ordered Mg0.5Zn0.5O (Pm, no. 6) was studied in PBEsol, where its shortest Zn–X distance (X any atom) equals 1.965 Å.